First-principles data

| compound | symmetry | method | formation energy [eV per atom] |
|---|---|---|---|
| intermetallic Ca₂Cu | Pnma | r²SCAN+rVV10 | -0.07 |